| Formula | Symmetry | Method | Result |
|---|---|---|---|
| MgVNi6 | P4/mmm, #123 | DFT (r2SCAN) | mean Bader charge (Mg) 1.59 e; mean Bader charge (V) 1.17 e; mean Bader charge (Ni) -0.46 e |
| TlAgCuBr3 | P2_1/m, #11 | r2SCAN+rVV10 | mean Bader charge (Tl) 0.67 e; mean Bader charge (Ag) 0.52 e; mean Bader charge (Cu) 0.49 e; mean Bader charge (Br) -0.56 e |
| FrHgF5 | Imma, #74 | DFT (r2SCAN) | mean Bader charge (Fr) 0.99 e; mean Bader charge (Hg) 1.91 e; mean Bader charge (F) -0.58 e |
| Zr3NiPt2ZnGa2 | Amm2 | DFT (r2SCAN) | mean Bader charge (Zr) 1.72 e; mean Bader charge (Ni) -0.92 e; mean Bader charge (Pt) -1.95 e; mean Bader charge (Zn) -0.15 e; mean Bader charge (Ga) -0.10 e |
| Cs2BaCu2Cl6 | C2/m, #12 | r2SCAN+rVV10 | mean Bader charge (Cs) 0.88 e; mean Bader charge (Ba) 1.58 e; mean Bader charge (Cu) 0.59 e; mean Bader charge (Cl) -0.75 e |
| SrCuSbS3 | P21/m | DFT (r2SCAN) | mean Bader charge (Sr) 1.53 e; mean Bader charge (Cu) 0.42 e; mean Bader charge (Sb) 1.33 e; mean Bader charge (S) -1.09 e |
| Ba3MgSb2O9 | P-3m1, #164 | DFT (r2SCAN) | mean Bader charge (Ba) 1.58 e; mean Bader charge (Mg) 1.78 e; mean Bader charge (Sb) 3.01 e; mean Bader charge (O) -1.40 e |
| LaRhCuSn2 | P4/nmm, #129 | DFT (r2SCAN) | mean Bader charge (La) 1.54 e; mean Bader charge (Rh) -0.83 e; mean Bader charge (Cu) -0.52 e; mean Bader charge (Sn) -0.10 e |
| LiTlTiTe3 | P2_1/m, #11 | r2SCAN+rVV10 | mean Bader charge (Li) 0.86 e; mean Bader charge (Tl) 0.50 e; mean Bader charge (Ti) 1.53 e; mean Bader charge (Te) -0.96 e |
| HfBi | Cmcm, #63 | DFT (r2SCAN) | mean Bader charge (Hf) 1.12 e; mean Bader charge (Bi) -1.12 e |
| WSe4At | P-1, #2 | r2SCAN+rVV10 | mean Bader charge (W) 1.34 e; mean Bader charge (Se) -0.29 e; mean Bader charge (At) -0.20 e |
| Y6ZrS8 | Fm-3m, #225 | DFT (r2SCAN) | mean Bader charge (Y) 1.81 e; mean Bader charge (Zr) 1.74 e; mean Bader charge (S) -1.58 e |
| SrPd3Si | Imma, #74 | DFT (r2SCAN) | mean Bader charge (Sr) 1.45 e; mean Bader charge (Pd) -0.68 e; mean Bader charge (Si) 0.59 e |
| Mn2CuAu9 | P4/mmm | DFT (r2SCAN) | mean Bader charge (Mn) 1.09 e; mean Bader charge (Cu) 0.40 e; mean Bader charge (Au) -0.29 e |
| C8H7Cl4N2O2 | P2_1/m, #11 | r2SCAN+rVV10 | mean Bader charge (C) 0.42 e; mean Bader charge (H) 0.34 e; mean Bader charge (O) -1.22 e; mean Bader charge (N) -1.29 e; mean Bader charge (Cl) -0.18 e |
| florenskyite (TiFeP) | - | DFT (r2SCAN) | mean Bader charge (Ti) 1.39 e; mean Bader charge (Fe) 0.10 e; mean Bader charge (P) -1.49 e |
| C13H11CuNO4 | Cc, #9 | r2SCAN+rVV10 | mean Bader charge (N) -1.27 e; mean Bader charge (H) 0.17 e; mean Bader charge (Cu) 1.20 e; mean Bader charge (C) 0.24 e; mean Bader charge (O) -1.23 e |
| LiBaP | P-6m2, #187 | r2SCAN+rVV10 | mean Bader charge (Li) 0.85 e; mean Bader charge (Ba) 1.26 e; mean Bader charge (P) -2.11 e |
| Cu2FeIrO4 | P-3m1, #164 | r2SCAN+U | mean Bader charge (Cu) 0.60 e; mean Bader charge (Fe) 1.91 e; mean Bader charge (Ir) 1.43 e; mean Bader charge (O) -1.14 e |
| Fr6BaCl8 | Fm-3m, #225 | r2SCAN+rVV10 | mean Bader charge (Fr) 0.87 e; mean Bader charge (Ba) 1.59 e; mean Bader charge (Cl) -0.85 e |
| Ag7Zn2Ga3 | P2/m, #10 | DFT (r2SCAN) | mean Bader charge (Ag) -0.13 e; mean Bader charge (Zn) 0.22 e; mean Bader charge (Ga) 0.16 e |
| CeOs2Si2 | I4/mmm | DFT (r2SCAN) | mean Bader charge (Ce) 1.60 e; mean Bader charge (Os) -1.43 e; mean Bader charge (Si) 0.63 e |
| Fe3Co4Ga | P4/mmm | DFT (r2SCAN) | mean Bader charge (Fe) 0.30 e; mean Bader charge (Co) -0.27 e; mean Bader charge (Ga) 0.17 e |
| Zr5Al3 | P6_3/mcm, #193 | DFT (r2SCAN) | mean Bader charge (Zr) 0.85 e; mean Bader charge (Al) -1.41 e |